Ge3Si3N8 [P-6], neutral silicon antisite on the germanium site (SiGe), 42-atom cell, from the pure elements | LDA (remark: doubtful: it includes the strain energy of another functional's geometry) | formation energy E_f -2.22 eV
FeB-type TiSi [Pnma], (001) surface, 9.9 Å film | PBEsol | density of electronic states g(E) within roughly 0.2 eV on either side of the Fermi level 0.843 states/eV per atom
CrCuS2 [R3m], (11-20) face, 5.2 Å film | PBEsol | largest atomic spin magnetic moment 2.728 μB
Hf2GeSiO8 [I-4], nitrogen on the oxygen site (NO) (next to 1 Ge), 12.5% N | PBE | total magnetic moment per cell 1 μB | largest atomic spin magnetic moment 0.523 μB
NbTaHfC3 [Imm2] | r²SCAN | density of electronic states g(E) within roughly 0.4 eV on either side of the Fermi level 0.273 states/eV per atom
Ge5C [Imm2], (100) face, 5.7 Å film | RPBE | workfunction 4.57 eV
GaInPSb [R3m], (11-20) face, 8.6 Å film | PBEsol | EA 3.83 eV
monoclinic Ga2O3, (100) face, 17.9 Å film | PBEsol | ionization energy 7.07 eV